DFT results

Compound	Space group	Functional	Remark	net magnetization [μ_B/atom]
Mg2CdP2	I-42d	r2SCAN meta-GGA	-	0.00
CsBO2	R-3c	r2SCAN meta-GGA	-	0.00
Sr16Cr7SnW8O48	R3	r2SCAN+U	-	0.17
Sc2Zr3N4	R-3m	r2SCAN meta-GGA	-	0.00
CaPbFeGaO5	P2_12_12_1	r2SCAN+U	-	0.00
CsZr3CoP2S2	R-3m	r2SCAN meta-GGA	-	0.00
YFe2Si3	P-3m1	r2SCAN meta-GGA	-	0.00
Ba3SrIn4O10	P4_2/mmc	r2SCAN meta-GGA	-	0.00
KNb8O14	P2/m	r2SCAN meta-GGA	the magnetic order is undecided	0.04
ordered WGe1.5Si0.5	P4mm	r2SCAN meta-GGA	-	0.00
Ag2BeSiS4	I-4	r2SCAN meta-GGA	-	0.00
Zr2SbO3	P4/nmm	r2SCAN meta-GGA	-	0.00
KBF4	P2_13	r2SCAN meta-GGA	-	0.00
VO2F·H2O	P1	r2SCAN+rVV10	-	0.00
Lu3BiS6	P21/m	r2SCAN+rVV10	-	0.00
In2AlP3	Cmc2_1	HSE06 hybrid DFT	-	0.00
Ba5Pt2Ga2O5	P4/mmm	r2SCAN meta-GGA	-	0.00
TaFeOsAl	F-43m	r2SCAN meta-GGA	-	0.00
CrC16S7F48	Cm	r2SCAN+rVV10	-	0.00
Zn4AsS2Cl	I-4	HSE06 hybrid DFT	-	0.00
Sr3AlO4F	I4/mcm	r2SCAN+rVV10	-	0.00
Co3Ni	P4/nmm	r2SCAN meta-GGA	-	1.57
WC-type CrC	-	r2SCAN meta-GGA	-	0.00
GdSc23PTe12S23	Pm	r2SCAN+rVV10	-	0.00